First-principles data

RPBE ΔSCF on r2SCAN+rVV10 geometries run on O-precovered Ru(0001) (0.25 ML, hcp sites, 2×2), surface Ru atom (bonded to H and 9 Ru; 1.2 Å below the adsorbate-free surface's top heavy atom) beside intact adsorbed trimethyl(pyrrolidino)silane, adsorbed at an areal density of 0.99/nm² (remark: its lab check passed, but had no case like this) finished: Ru 3d5/2 core-level binding energy (CLBE, Fermi-level reference, aligned to one measured peak) = 279.58 eV, binding energy offset of the ruthenium 3d5/2 photoemission peak from the substrate's own peak = -0.42 eV